First-principles data

| Compound | Space group | Case | Theory | Remark | Result |
|---|---|---|---|---|---|
| Ca$_{2}$PtGe$_{3}$ | P6/mmm | spin-orbit: if heavy | the bands' velocities (r2SCAN, with PBEsol's spin-orbit correction) | - | plasma frequency (r2SCAN, with any SOC correction) 2.97 eV |
| Mn$_{2}$Ga$_{5}$ | P4/mbm | (210)-oriented surface | r2SCAN | - | work function Φ 4.40 eV |
| RbCa2Nb3O10 | P4/mmm | - | r2SCAN with the gap of HSE06, with independent particles | - | max. principal optical refractive index extrapolated to zero photon energy 2.04; oscillator energy in the single-oscillator model of refractive index dispersion 8.8 eV |
| TiV2C | P4/nmm | start: r²SCAN | G0W0@r2SCAN | - | τ$_{e}$ at 2 eV (G₀W₀) 6.0 fs; inelastic mean free path of electrons at 2 eV from one-shot GW 1.0 nm; G0W0 quasiparticle lifetime of holes 2 eV below the Fermi level 4.1 fs; G0W0 hole inelastic mean free path at 2 eV 0.8 nm; inelastic mean free path of electrons at 5 eV from one-shot GW 0.4 nm |
| byströmite (magnesium antimonate) | - | gap: HSE06, wavelength: 589, thickness: 500 | r2SCAN with independent particles and HSE06's gap, where absorption reaches 1 per μm | 0.77 eV above the gap | photon energy at which the absorption coefficient reaches 1 μm⁻¹ 3.97 eV |
| CaSnO3 | R-3 | - | r2SCAN | - | ΔH$_{f}$ -2.49 eV/atom |
| Ti5Sn2C3 | R-3m | - | the bands' velocities (r2SCAN, with PBEsol's spin-orbit correction) | - | ħω_p (r²SCAN) 4.04 eV |
| Sc4Zn | I4/mmm | wavelength: 633, thickness: 10 | PBEsol, for the best-conducting or the mean polarisation | above a zero of ε1 at 1.86 eV that is too damped to count | energy of the first plasmon for the polarisation of highest conductivity or averaged over polarisations 12.84 eV |
| BiTeBr | Pmmn | (001) surface | r2SCAN+rVV10 | - | surface energy σ 0.12 J/m^2 |
| Y$_{3}$AlS$_{6}$ | Pnnm | - | HSE06 | - | theoretical energy gap 1.65 eV |
| double perovskite Sr$_{2}$NdBiO$_{6}$ | - | - | Boltzmann equation in the hybrid HSE06 | - | fraction of the lattice thermal conductivity due to wave-like tunneling at 300 K with the HSE06 hybrid functional 18.73 %; lattice thermal conductivity anisotropy ratio κ$_{max}$/κ$_{min}$ at 300 K (BTE, HSE06) 1.15; smallest eigenvalue of κ$_{lat}$ (HSE06, phonon BTE, T = 300 K) 2.22 W/(m K); average frequency-normalised phonon broadening at 300 K at the HSE06 level 3.8 %; average lattice thermal conductivity at 300 K from the Boltzmann transport equation (HSE06) 2.36 W/(m K) |
| SnMoO4 | I41md | - | HSEsol | - | theoretical minimum direct energy gap 0.99 eV; theoretical density 6.74 g/cm^3; energy above the lowest-energy combination of other phases 63 meV atom⁻¹ |